Computed values

HSE06 at r²SCAN's lattice run on cubic diamond (carbon), substitutional nitrogen impurity paired with a substitutional oxygen impurity (N_C–O_C), Cs geometry, charge q = -1 finished: mean separation of the defect's oxygen atom from 2 neighbouring carbon atoms = 1.363 Å, mean separation of the defect's nitrogen atom from 3 neighbouring carbon atoms = 1.444 Å